Calculated properties

r²SCAN run on CsAc2Ag5Au (P-6m2) finished: net moment = 0.00 μB per atom
r²SCAN run on Lu6Ge4O17 (P2/c) finished: net moment = 0.00 μB per atom
vdW-DF-cx run on NaBiGe2Cl14 (P-31c) finished: net moment = 0.00 μB per atom
r²SCAN run on HfPt2 (Pnma) finished: net moment = 0.00 μB per atom